monoclinic hafnium(IV) oxide (P21/c, monoclinic), complex formed by F substituting for O and an interstitial H atom, charge +1, spin 1/2, on the O site with 3 Hf at a mean 2.08 Å, about C1 symmetry, nucleus: Hf with 7 O at 2.06 to 2.25 Å, 3.2 Å from the atom with the most spin
functional: r2SCAN on HSE06 geometries
remark: hardly checked against measurements for such a metal; this charge is never the stable one; the orbital term is left out, and may be large; the isotropic part lacks core polarization
isotropic component of the ¹⁷⁷Hf hyperfine tensor: -24.9 MHz
¹⁷⁷Hf anisotropic hyperfine parameter b (A∥ = a + 2b): 4.86 MHz

a-InGaZnO4 (low density, 5.53 g/cc), O atom (bonded to 1 In and 3 Zn at 1.88 to 2.12 Å), no defects, quench #2
functional: LAK on r2SCAN geometries
remark: such values missed their lab check; a learned potential made the glass
C_Q (e²qQ/h) of ¹⁷O: -1.37 MHz

amorphous gallium zinc oxide with an atomic Ga:Zn ratio of 1:5, O atom (bonded to 4 Zn; 3.38 Å from the defect) at interstitial H (charge +1; as a hydroxyl; nearest metals Ga at 2.3 Å, Zn at 2.6 Å, Ga at 2.7 Å, Zn at 2.9 Å and Zn at 3.1 Å)
functional: LAK on r2SCAN geometries
remark: such values missed their lab check; a learned potential made the glass
C_Q (e²qQ/h) of ¹⁷O: -1.53 MHz

amorphous In-Ga-Zn-O (In:Ga:Zn = 1:3:2), O atom (bonded to 1 In and 2 Ga; to 2 In and 2 Ga without the defect; 2.59 Å from the defect) at an O vacancy holding one H (charge -1; as H on metal; the missing O was bonded to 2 In, 1 Ga and 1 Zn; nearest metals In at 2.0 Å, In at 2.2 Å, Ga at 2.2 Å, Zn at 2.3 Å and Ga at 3.5 Å)
functional: LAK on r2SCAN geometries
remark: such values missed their lab check; a learned potential made the glass; metals trap two of the electrons, and in HSE06 such forms are almost never as stable as charge +1
C_Q (e²qQ/h) of ¹⁷O: 5.36 MHz

gas-phase ion-pair formation e⁻ + LaCl3(NHMe2) → LaCl3⁻ + HNMe2⁺ + e⁻
functional: B2GP-PLYP-D3(BJ)//ωB97X-D3(BJ)
remark: not checked against measurements
thermochemical threshold at 0 K: 8.26 eV

first-order saddle point on the gas-phase ligand-exchange pathway from ZrCl4 + Si2H6 to ZrHCl3 + SiH3SiH2Cl, on the singlet surface
functional: ωB97X-D3(BJ)
breaking zirconium–chlorine bond distance: 2.57 Å
Zr-Cl Mayer bond order (breaking bond): 0.53
breaking silicon–hydrogen bond distance: 1.72 Å
Si-H Mayer bond order (breaking bond): 0.42
forming Zr–H bond length: 1.93 Å
Mayer bond index for the forming Zr-H bond: 0.48

organosilicate glass (SiCOH) with one methyl group to three Si (modelled as Si30C10O55H30), reaction Si-CH3 + HF → Si-F + CH4 of one molecule with one Si-CH3 bond, at one 1.83 Å bond picked as typical, with the attacked Si bonded to 3 O and 1 C, and the leaving C to 3 H and 1 Si at angles of 110°, 111° and 112° to the bond
functional: r2SCAN+rVV10
remark: not checked against measurements; the glass is a bond-switching model
relative energy ΔE of the reactant complex (free gas + empty glass = 0): -0.44 eV

wurtzite gallium mononitride, interstitial Ir atom, most favourable atomic arrangement for each defect charge
functional: HSE
remark: not checked against measurements
CTL (+3/+1) referenced to the valence band edge, cell volume changed hydrostatically by -1.5%: 1.235 eV
CTL (+3/+1) referenced to the valence band edge, cell volume changed hydrostatically by +1.5%: 1.123 eV
defect level E(+3/+1) − Ev, (001) biaxial strain of -2%: 1.069 eV
defect level E(+3/+1) − Ev, (001) biaxial strain of +2%: 1.140 eV
CTL (+3/+1) from the valence band edge at -1% strain, [100] uniaxial loading, most favourable orientation: 1.122 eV
CTL (+3/+1) from the valence band edge at +1% strain, [100] uniaxial loading, most favourable orientation: 1.158 eV